{"formula": "4H-carborundum", "case": "Si vacancy defect neighboring a C vacancy defect, 4H polytype, charge 0, spin 1, on the hexagonal site of Si and the quasi-cubic site of C, about Cs symmetry, nucleus: Si with 4 C at 1.83 to 1.91 Å, 1.83 Å from the atom with the most spin, mean of 2 alike, the 3rd highest in isotropic coupling's size of 3 such", "xc": "HSE", "remark": "the ground state is unsure", "net spin on the atom (in its Voronoi cell) [electrons]": 0.011, "net s spin on the atom (in its PAW sphere) [electrons]": -0.002, "net p spin on the atom (in its PAW sphere) [electrons]": -0.004, "net d spin on the atom (in its PAW sphere) [electrons]": 0.009}
{"formula": "diamond cubic elemental silicon", "sg": "Fd-3m, No. 227", "case": "H interstitial neighboring a substitutional Au dopant, charge 0, spin 1, about Cs symmetry, nucleus: Au with 1 H at 1.71 Å and 4 Si at 2.36 to 2.55 Å, part of the defect and with the most spin", "xc": "DD-PBE0 on HSE06 geometries", "remark": "the ground state is unsure", "net spin on the atom (in its Voronoi cell) [electrons]": 0.290}